{"compound": "GeSi3", "space_group": "P-4m2", "system": "Cd substituting for Si (CdSi), an ordered alloy, on the 2g site with 2 Si + 2 Ge neighbours at a mean 2.38 Å", "method": "DD-RSH-CAM", "remark": "may be too deep; this method missed its lab check", "acceptor ionization energy (0/1-) [eV]": 0.42, "transition level ε(0/1-) measured down from the CBM [eV]": 0.47}
{"compound": "Rh monomer at an A step, the kind with square microfacets, on Rh(111)", "method": "PBEsol", "step attachment energy at the ascending step edge, relative to the terrace (negative if bound to the step) [eV]": -1.303}
{"compound": "bare CoSi2(111) slab whose topmost trilayer is Si–Co–Si", "system": "C atom (bonded to 3 H and Al; one of 2 alike) of intact adsorbed AlMe2Cl, coverage 0.91 per nm²", "method": "r²SCAN ΔSCF on r²SCAN+rVV10 geometries", "remark": "its lab check passed, but had no case like this; at best metastable, as a reacted form is lower", "C 1s binding energy (referenced to the Fermi level, calibrated to one measured line) [eV]": 282.51}
{"compound": "reaction SiCl2(CO)(g) → SiCl2(g) + CO(g)", "method": "PBE0-D3(BJ)//ωB97X-D3(BJ)", "remark": "not checked against measurements", "bond strength (BDE, 0 K) [eV]": 0.11}
{"compound": "Si(100)-(2×1), with one Cl on each dimer atom", "system": "etch step Cl2(g) → Cl (near the surface, with no covalent bond to it) + Cl (on a further Si), with none of the surface's bonds parted (the first reaction of Cl2 near the Si-Ge back bond of (*Ge)SiCl3; once the site has reacted with 2 Cl2; Ge in place of two of the site's Si neighbours), 1.18 nm² cell", "method": "HSE06-D3(BJ)//r²SCAN+rVV10", "remark": "not checked against measurements; includes the strain of a crowded layer; the product is barely a minimum", "energy of the product relative to the separated reactants [eV]": 1.28}
{"compound": "Ru(0001)-(1×1)-H with H in all fcc hollows", "system": "surface Ru atom (bonded to 3 H and 9 Ru, and to Cl of the adsorbate; 0.1 Å above the adsorbate-free surface's top heavy atom) beside reacted Cl2 (split into 2 × Cl (on Ru)), coverage 0.99 per nm²", "method": "r²SCAN on r²SCAN+rVV10 geometries", "remark": "other products may be lower", "ground-state partial charge on Ru from Bader analysis [e]": 0.32, "final-state partial charge on Ru from Bader analysis, including the charge of the core hole [e]": -0.01}
{"compound": "wurtzite AlN", "system": "H at an interstitial site (H_i), net spin 1 μB at charge 0 and 0 μB at charge -1", "method": "HSE06", "remark": "one charge is never the lowest (negative U); such values missed their lab check", "full width at half maximum of the emission band at 0 K for electron capture at charge 0 [eV]": 0.76, "spectral width of the emission at T = 0 K (h⁺ capture, initial q = -1) [eV]": 0.63}
{"compound": "OH-terminated α-cristobalite SiO2(101) bearing 4.9 single Si–OH groups per square nanometer", "system": "N atom (in C6H20HfLaN3O2; bonded to 2 C and Hf; one of 2 alike) of the adsorbed product of the step La-O-H* + Hf(NMe2)4 → La-O-Hf(NMe2)3* + HNMe2 (earlier: LaCp3 binds at O-H and loses Cp as CpH, then H2O replaces the grafted group's Cp with OH, releasing CpH (twice)), coverage 0.61 per nm²", "method": "r²SCAN ΔSCF on r²SCAN+rVV10 geometries", "remark": "its lab check passed, but had no case like this; the product may have lower forms; less sure, as electrons probably drifted into a level that the hole pulls down", "N 1s core ionization energy (relative to the vacuum level of the surface with no adsorbate, calibrated using one experimental peak) [eV]": 403.21}
{"compound": "OSiO adsorbed on Ni/Si-terminated NiSi(111)", "method": "rev-vdW-DF2", "net QTAIM charge on the adsorbate [e]": -1.64, "adsorption-induced work function shift Δφ for a surface area of 1.16 nm² per adsorbate [eV]": 0.16, "largest harmonic frequency of the adsorbed species [cm^-1]": 709}
{"compound": "InGaZnO4", "space_group": "P2/m", "system": "S substituting for O (SO), Ga and Zn ordered in rows, charge +3, spin 1/2, on the O site with 3 In and 1 Zn at a mean 2.12 Å, about C1 symmetry, nucleus: Ga with 5 O at 1.86 to 2.15 Å, 4.13 Å from the atom with the most spin", "method": "HSE06", "remark": "this charge is never the stable one; the isotropic part lacks core polarization", "gallium-69 contact hyperfine constant [MHz]": -4.40, "⁶⁹Ga anisotropic hyperfine parameter b (A∥ = a + 2b) [MHz]": -0.22}
{"compound": "amorphous phase of In-Ga-Zn-O with 4:1:1 cation stoichiometry", "system": "O atom (neighbours Zn at 2.08 Å (which has 4 O), In at 2.11 Å (6 O), In at 2.16 Å (5 O), Zn at 2.38 Å (5 O); 2.33 Å from the defect) at interstitial H (charge 0; as H on metal; nearest metals Zn at 1.7 Å, In at 2.5 Å, In at 2.7 Å, Zn at 2.9 Å and In at 3.1 Å)", "method": "LAK on r²SCAN geometries", "remark": "a learned potential made the glass; the structure isn't a minimum in HSE06; this form is never the stable one in HSE06", "contact hyperfine parameter for O-17 [MHz]": -50.0, "smallest-magnitude principal value of the ¹⁷O hyperfine tensor [MHz]": -23.0, "intermediate-magnitude principal value of the ¹⁷O hyperfine tensor [MHz]": -23.0, "¹⁷O hyperfine coupling Azz (largest-magnitude principal value) [MHz]": -104}
{"compound": "sublimation 1/2 Zn2(C6H19N4Si)2(Et)2(s) → ZnC8H24N4Si(g) (C6H19N4Si has SMILES CN(C)[Si]([NH-])(N(C)C)N(C)C)", "system": "molecular crystal, space group P21/c, 2 formula units per primitive cell", "method": "rev-vdW-DF2", "remark": "this method missed its lab check on differences between like compounds; this functional's sublimation energies depend on the pseudopotentials", "static energy of sublimation ΔE_sub, phonons and molecular vibrations excluded [kJ mol⁻¹]": 140.0, "Δ_subH at 298 K (approximated by static Δ_subE − 2RT) [kJ mol⁻¹]": 135.1}
{"compound": "bilayer HfSe2 in antiparallel alignment as it slides from the AbC AcB to the AbC BaC configuration", "system": "at +4% biaxial strain, sites lettered from the bottom, anions in capitals", "method": "rev-vdW-DF2", "remark": "not checked against measurements; sensitive to the choice of valence shells", "interlayer binding energy [meV/Å^2]": 16.89, "energy barrier to lateral sliding of the layers [meV per unit cell]": 14.09, "activation energy per unit area for layer sliding [meV/Å^2]": 1.079, "τ_max for interlayer sliding [MPa]": 242}
{"compound": "bare Pt(111) slab", "system": "one impact of a neutral 6.8 eV Xe atom, incident at 45° from the normal, on a line that passes 0.92 Å from Pt at the top and 1.05 Å from Pt at the top, slab at 0 K, depths below the host's highest atom, negative above it", "method": "r²SCAN molecular dynamics", "remark": "one trajectory, not a mean", "ΔE_pot(t = 1.3 fs) [eV]": -0.06, "ΔE_pot(t = 24 fs) [eV]": -0.10, "ΔE_pot(t = 44.4 fs) [eV]": -0.12, "ΔE_pot(t = 64.9 fs) [eV]": -0.04, "ΔE_pot(t = 85.6 fs) [eV]": 0.34, "ΔE_pot(t = 107.4 fs) [eV]": 1.82}
{"compound": "gas-phase ion-pair formation e⁻ + HfCl2(OEt) → HfCl2⁻ + OEt⁺ (rearranged) + e⁻", "method": "B2GP-PLYP-D3(BJ)//ωB97X-D3(BJ)", "remark": "not checked against measurements", "thermochemical threshold at 0 K [eV]": 10.32}
{"compound": "dissociative electron attachment to gas-phase SiBr3I yielding Br⁻ and SiBr2I", "method": "ωB97M-V//ωB97X-D3(BJ)", "remark": "not checked against measurements", "thermochemical threshold at 0 K [eV]": 0.46}
{"compound": "bare molybdenum(110)", "system": "reaction [C4H9S]* + Mo(PhEt)2 → [C4H9S]Mo(PhEt)* + PhEt (Mo(PhEt)2 = bis(ethylbenzene)molybdenum) at a full inhibitor layer of butanethiol (bound by BuSH → C4H9S* + ½ H2; 5.9 per nm²), less one molecule per cell,, 1.54 nm² cell", "method": "r²SCAN+rVV10", "remark": "not checked against measurements; from a constrained structure, not a true saddle; its electronic state is in doubt", "surface reaction barrier starting from the adsorbed state [eV]": 5.59}
{"compound": "Nb2O5 glass", "system": "one He atom, at one cell's lowest site, centred 2.78 Å from the nearest atom of the undisturbed glass, closest contact He to O 2.81 Å", "method": "PBE0-D3(BJ) on r²SCAN+rVV10 geometries", "remark": "not checked against measurements; a learned potential made the glass", "binding energy of the dissolved species in the host (free gas as zero, negative if bound) [eV]": -0.02}
{"compound": "bcc Mo(110) / 45.5 O atoms per nm² / hcp Ru(0001) junction", "system": "listed from the bottom up, matched at 14:15 surface cells, strained by up to 1.4%, each crystal's close-packed rows turned from the last one's by 11°", "method": "PBEsol + Landauer transport", "remark": "the same calculation in r2SCAN missed its lab check on sharp joins of pure metals; an idealized interface; its magnetic state is unsure; a lower structure may exist", "RA [fΩ m²]": 6.45, "mean electron reflection probability for incidence from the lower Mo [%]": 88.6, "⟨R⟩ for electrons impinging from the top Ru lead [%]": 91.6, "Landauer conductance divided by cross-sectional area [×10¹⁵ S/m²]": 0.1397}
{"compound": "Si3N4 on the polar faces of GaN", "system": "N atom (bonded to 3 Si at 1.74 to 1.78 Å; 2.9 Å from the defect's centre; 4.2 Å into the amorphous Si3N4 from the interface at the Ga face (0001) of GaN) at an N vacancy (charge 0; spin moment 1 μB; 5.1 Å into the amorphous Si3N4 from the interface at the Ga face (0001) of GaN) in a stack", "method": "HSE06 ΔSCF", "remark": "atoms' shifts narrowly missed their lab check; one small model of the interface; the mean of any spin-split line; includes a wider rearrangement of the stack; atoms move off their sites", "change in the same atom's N 1s binding energy on introducing the defect [eV]": 0.04}
{"compound": "Mg and Nb co-doped wurtzite GaN (4.17% and 2.08% of cation sites, respectively)", "system": "stress-free, one quasi-random Ga45Mg2NbN48 cell, single domain", "method": "HSE06", "remark": "not checked against measurements", "C11 [GPa]": 351, "C12 [GPa]": 132, "C13 [GPa]": 98, "C33 [GPa]": 375, "C44 [GPa]": 96}
{"compound": "wet-chemical Si-Ge bond oxidation in native-oxide-capped SiGe (cluster model Si(OSiH3)2(GeH3)-GeH3) by aqueous HO2⁻", "system": "3 further explicit waters, etchant at 1 mol/L, multistep oxidation", "method": "r²SCAN-D4/SMD//B3LYP-D4", "remark": "this method missed its lab check; rough, as its top isn't a saddle; ωB97M-V's barriers for Ge and SiGe are far above those from measured etch rates", "maximum Gibbs energy rise from the reactants or any minimum to a later transition state at 25 °C [kJ mol⁻¹]": 32.7, "base-10 logarithm of the per-bond Eyring rate in s⁻¹ at 25 °C and an etchant concentration of 1 mol L⁻¹": 7.1}
{"compound": "bare tungsten(110)", "system": "reaction BuPO3H2 → O2P(OH)Bu* + H* (by O-H scission; BuPO3H2 = butylphosphonic acid), 1.13 nm² cell, gas at 10 Pa", "method": "transition-state theory on optB88-vdW//r²SCAN+rVV10", "remark": "r2SCAN+rVV10 missed its lab check on sticking probabilities", "log10(net TOF / s⁻¹) at 150 °C, without competing reactions": 4.3, "log10(net TOF / s⁻¹) at 250 °C, without competing reactions": 4.3, "log10(net TOF / s⁻¹) at 350 °C, without competing reactions": 4.3, "log10(net TOF / s⁻¹) at 450 °C, without competing reactions": 4.2}
{"compound": "Si2CN4", "space_group": "Aea2", "system": "As at an interstitial site (As_i), with the pure elements as reservoirs", "method": "r²SCAN with HSE06 band edges", "remark": "a lower state may be missing; not checked against measurements", "defect formation energy with EF halfway between the VBM and CBM [eV]": 3.76, "lowest-formation-energy charge state at midgap [e]": 0.00}